{"compound": "otherwise adsorbate-free InN(101̄0) surface", "system": "reaction AlCl3(g) + NH2* → NH(AlCl2)* + HCl(g) (exchange with a surface group; the two bonds swap partners) at a surface In atom, neighbouring N capped by H, 1.61 nm² simulation cell", "method": "RPBE//r2SCAN+rVV10", "remark": "not checked against measurements; the surface rearranged as it relaxed", "adsorption energy of the reactant before it reacts (negative values mean binding) [eV]": -2.31}
{"compound": "HfF₄ surface with (100) orientation", "system": "ligand transfer F* + WCl6 → Cl* + WFCl5, which hands Cl to a top Hf atom (originally bonded to 6 F), 1.52 nm² slab cell", "method": "RPBE//r2SCAN+rVV10", "remark": "not checked against measurements", "ΔE_ads before reaction (negative if bound) [eV]": 0.57, "ΔE (separated reactants → separated products) [eV]": 0.10, "ΔE_rxn (separated reactants → adsorbed products, before desorption) [eV]": 0.63, "product desorption energy [eV]": -0.53}
{"compound": "hydroxylated (101) surface of α-cristobalite SiO₂, 4.9 OH nm⁻², all single silanols", "system": "reaction O-Co(C5H5)* + H2S → O-Co(SH)* + CpH (co-reactant's ligand exchange; following O-H* + CoCp2 → O-Co(C5H5)* + CpH; the grafted Co is bonded to one O and one OH of the surface), in-plane supercell area 1.63 nm²", "method": "rev-vdW-DF2//r2SCAN+rVV10", "remark": "not checked against measurements; its electronic state is in doubt; the reference surface isn't in its lowest form", "adsorption energy of the reactant before it reacts (negative values mean binding) [eV]": -1.09, "energy of the separated products relative to the separated reactants [eV]": 0.67, "energy of the separated products relative to the separated reactants, at the best site found [eV]": 0.52, "ΔE_rxn from the separated reactants to the adsorbed products, prior to desorption [eV]": -0.84}
{"compound": "Si₀.₅Ge₀.₅(100)(2×1) with two F per dimer (one on each atom)", "system": "etch step F2(g) → F (on a further Ge and a further Ge) + F (on the site's neighbour Ge), with the surface's Ge-Ge parted (the first reaction of F2 near the Si-Ge back bond of (*Ge)(*GeF)(*Si)SiF), near the site: one Ge that starts bonded to Si at 2.39, Ge at 2.44, Ge at 2.44 and Ge at 2.45 Å, 1.22 nm² cell", "method": "RPBE//r2SCAN+rVV10", "remark": "not checked against measurements; one random arrangement of the alloy", "ΔE_ads prior to reaction (< 0 when bound) [eV]": 0.16, "ΔE (separated reactants → product) [eV]": -3.94}
{"compound": "otherwise H-covered Si(110)", "system": "reaction SiH4(g) → SiH3* + H* (dissociative adsorption) at two top atoms that face each other across a trough (bare Si and bare Si), 1.25 nm² cell", "method": "HSE06-D3(BJ)//r2SCAN+rVV10", "remark": "not checked against measurements", "adsorption energy of the reactant before it reacts (negative values mean binding) [eV]": -0.28, "reaction energy ΔE, separated reactants → product [eV]": -2.51}
{"compound": "OH-terminated amorphous InGaZnO₄ (6.9 OH nm⁻²)", "system": "reaction O-H* + Zr(NEtMe)4 → O-Zr(NEtMe)3* + HNEtMe (first ligand exchange), A_cell = 1.16 nm²", "method": "r2SCAN+rVV10", "remark": "not checked against measurements; crowded by its periodic images; one patch of a glass that a learned potential made", "ΔE_ads of the pre-reaction complex (negative when bound) [eV]": -2.47}
{"compound": "otherwise H-terminated diamond (110) surface", "system": "reaction C2H4(g) → C2H4* (addition to dangling bonds; one C atom bonds to the bare site) at a bare C atom, neighbouring C capped by H, 1.07 nm² simulation cell", "method": "RPBE//r2SCAN+rVV10", "remark": "not checked against measurements", "adsorption energy of the reactant before it reacts (negative values mean binding) [eV]": 0.14, "reaction energy ΔE, separated reactants → product [eV]": 0.87}
{"compound": "hydroxylated cubic bixbyite In₂O₃(111) with 3.4 bridging OH groups per nm²", "system": "reaction OH* + HCOOH → O2CH* + H2O (surface group's replacement), in-plane supercell area 1.78 nm²", "method": "rev-vdW-DF2//r2SCAN+rVV10", "remark": "not checked against measurements; a more strongly bound state lies off this path", "adsorption energy of the reactant before it reacts (negative values mean binding) [eV]": -0.80}
{"compound": "GaN(0001) with θ(OH) = 0.75 and θ(H₂O) = 0.25 per top-layer Ga atom", "system": "reaction O-H* + WF6 → O-WF5* + HF (first ligand exchange), in-plane supercell area 1.05 nm²", "method": "RPBE//r2SCAN+rVV10", "remark": "not checked against measurements; other bonds change too; the polar slab has an unscreened field", "adsorption energy of the reactant before it reacts (negative values mean binding) [eV]": 0.09, "energy of the separated products relative to the separated reactants [eV]": 0.08, "ΔE_rxn from the separated reactants to the adsorbed products, prior to desorption [eV]": 0.01, "desorption energy of the gaseous product [eV]": 0.07}
{"compound": "InF₃ surface with (011̄2) orientation", "system": "ligand transfer F* + AlCl3 → Cl* + AlFCl2, which hands Cl to a top In atom (originally bonded to 6 F), 1.17 nm² slab cell", "method": "HSE06-D3(BJ)//r2SCAN+rVV10", "remark": "not checked against measurements", "ΔE_ads before reaction (negative if bound) [eV]": -2.42, "ΔE (separated reactants → separated products) [eV]": -0.60, "ΔE_rxn (separated reactants → adsorbed products, before desorption) [eV]": -1.93, "product desorption energy [eV]": 1.33}
{"compound": "β-Si₃N₄(0001) surface with 6.0 NH₂/nm² and 6.0 NH/nm²", "system": "reaction Al-N-H* + BCl3 → Al-N-BCl2* + HCl (next cycle's ligand exchange; following N-H* + AlMe3 → N-AlMe2* + CH4 and then N-AlMe2* + NH3 → N-AlMe(NH2)* + CH4 and then N-AlMe(NH2)* + NH3 → N-Al(NH2)2* + CH4; the grafted Al is bonded to one N and two NH2 of the surface), A_cell = 1.50 nm²", "method": "rev-vdW-DF2//r2SCAN+rVV10", "remark": "not checked against measurements", "ΔE_ads of the pre-reaction complex (negative when bound) [eV]": -2.01, "reaction energy with reactants and products at infinite separation [eV]": -0.80, "E(separated products) − E(separated reactants) at the best site found [eV]": -0.90, "energy of the adsorbed products relative to the separated reactants, prior to desorption [eV]": -1.32, "desorption energy of the gas-phase product [eV]": 0.51}
{"compound": "OH-terminated anatase TiO₂(001) with 4.7 terminal OH groups per nm²", "system": "reaction O-TiBr3* + H2O → O-TiBr2(OH)* + HBr (co-reactant's ligand exchange; following O-H* + TiBr4 → O-TiBr3* + HBr; the grafted Ti is bonded to one O and one OH of the surface), in-plane supercell area 1.28 nm²", "method": "HSE06-D3(BJ)//r2SCAN+rVV10", "remark": "not checked against measurements", "adsorption energy of the reactant before it reacts (negative values mean binding) [eV]": -0.76, "energy of the separated products relative to the separated reactants [eV]": 0.21, "energy of the separated products relative to the separated reactants, at the best site found [eV]": -0.01, "ΔE_rxn from the separated reactants to the adsorbed products, prior to desorption [eV]": -0.24, "desorption energy of the gaseous product [eV]": 0.45}
{"compound": "fluorinated α-phase Al₂O₃(0001) with 10.2 F per square nanometre", "system": "ligand transfer F* + In(CH3)3 → CH3* + InF(CH3)2, which hands CH3 to a top Al atom (originally bonded to 2 O and 2 F), 1.37 nm² slab cell", "method": "rev-vdW-DF2//r2SCAN+rVV10", "remark": "not checked against measurements; the starting site has a lower form", "ΔE_ads before reaction (negative if bound) [eV]": -1.14, "ΔE (separated reactants → separated products) [eV]": 0.28, "ΔE_rxn (separated reactants → adsorbed products, before desorption) [eV]": -1.26, "product desorption energy [eV]": 1.54}
{"compound": "LiF(100)", "system": "ligand transfer F* + CF3COOH → CF3COO* + HF, which hands CF3COO to a top Li atom (originally bonded to 5 F), 1.18 nm² cell", "method": "HSE06-D3(BJ)//r2SCAN+rVV10", "remark": "not checked against measurements", "ΔE_ads before reaction (negative if bound) [eV]": -0.74}
{"compound": "otherwise H-covered Ge(001)-2×1", "system": "reaction Ga(CH3)3(g) → Ga(CH3)2* + CH3* (dissociative adsorption; Ga(CH3)2 goes to the Ge atom and CH3 to the Sn atom) at neighbouring atoms of two dimers in one row (bare Ge and bare Sn), 2.56 nm² cell", "method": "RPBE//r2SCAN+rVV10", "remark": "not checked against measurements", "adsorption energy of the reactant before it reacts (negative values mean binding) [eV]": 0.28, "reaction energy ΔE, separated reactants → product [eV]": -0.88}
{"compound": "otherwise H-covered 4H-SiC(11-20)", "system": "reaction GeH4(g) → GeH3* + H* (dissociative adsorption; GeH3 goes to the C atom and H to the Si atom) at two bonded surface atoms (bare Si and bare C), 1.07 nm² cell", "method": "HSE06-D3(BJ)//r2SCAN+rVV10 with a ωB97M-V cluster correction", "remark": "not checked against measurements", "ΔE_ads of the pre-reaction complex (negative when bound) [eV]": -0.44, "product energy relative to the isolated reactants [eV]": -2.72}
{"compound": "Ge(111):H", "system": "reaction GeH3SiH3(g) + H* → GeH3* + SiH4(g) (exchange with a surface group; the molecule's Ge atom gives one of its own H atoms to the leaving group, and takes the surface's) at a surface Ge atom, in-plane supercell area 1.25 nm²", "method": "rev-vdW-DF2//r2SCAN+rVV10", "remark": "not checked against measurements", "adsorption energy of the reactant before it reacts (negative values mean binding) [eV]": -0.21, "energy of the separated products relative to the separated reactants [eV]": -0.45, "ΔE_rxn from the separated reactants to the adsorbed products, prior to desorption [eV]": -0.57, "desorption energy of the gaseous product [eV]": 0.13}
{"compound": "adsorbate-free c(4×4)β GaAs(001)", "system": "reaction Te(C2H5)2(g) → TeC2H5* + C2H5* (dissociative adsorption) at the two atoms of one dimer (bare As and bare As), dimer at the centre of its block, simulation cell of 1.28 nm²", "method": "RPBE//r2SCAN+rVV10", "remark": "not checked against measurements", "adsorption energy of the reactant before it reacts (negative values mean binding) [eV]": 0.15, "reaction energy ΔE, separated reactants → product [eV]": 0.72}
{"compound": "pristine InAs(110) surface", "system": "etch step CF3I(g) → CF3 (on 1 In) + I (on 1 As) (CF3I breaking its C-I bond), 1.57 nm² slab cell", "method": "HSE06-D3(BJ)//r2SCAN+rVV10", "remark": "not checked against measurements", "ΔE_ads before reaction (negative if bound) [eV]": -0.71, "ΔE_rxn (separated reactants → product) [eV]": -0.78}
{"compound": "clean InSb(110)", "system": "reaction AsH2C(CH3)3(g) → AsHC(CH3)3* + H* (dissociative adsorption; AsHC(CH3)3 goes to the In atom and H to the Sb atom) at two bonded surface atoms (bare In and bare Sb), 1.80 nm² cell", "method": "r2SCAN+rVV10", "remark": "not checked against measurements", "adsorption energy of the reactant before it reacts (negative values mean binding) [eV]": -0.90, "reaction energy ΔE, separated reactants → product [eV]": -0.55}
{"compound": "hydroxylated monoclinic HfO2(-111), with 2.3 terminal OH and 2.3 bridging OH per nm²", "system": "reaction O-H* + TiF4 → O-TiF3* + HF (first ligand exchange), 1.31 nm² cell", "method": "r2SCAN+rVV10", "remark": "not checked against measurements", "ΔE_ads of the pre-reaction complex (negative when bound) [eV]": -3.05, "reaction energy with reactants and products at infinite separation [eV]": -1.92, "energy of the adsorbed products relative to the separated reactants, prior to desorption [eV]": -2.62, "desorption energy of the gas-phase product [eV]": 0.70}
{"compound": "hydroxylated beta-Ga₂O₃ (010) surface with 5.8 terminal and 5.8 bridging OH groups per square nanometre", "system": "reaction O-H* + ZnCl2 → O-ZnCl* + HCl (first ligand exchange), in-plane supercell area 1.37 nm²", "method": "RPBE//r2SCAN+rVV10", "remark": "not checked against measurements", "adsorption energy of the reactant before it reacts (negative values mean binding) [eV]": -0.55, "energy of the separated products relative to the separated reactants, at the best site found [eV]": -0.12}
{"compound": "bare RuO2(110)", "system": "reaction H2S → SH* + H* (dissociative adsorption), 1.18 nm² cell", "method": "RPBE//r2SCAN+rVV10", "remark": "not checked against measurements; its electronic state is in doubt; r2SCAN+rVV10's magnetism here may be an artefact", "adsorption energy of the reactant before it reacts (negative values mean binding) [eV]": -0.62, "reaction energy ΔE, separated reactants → product [eV]": -1.15}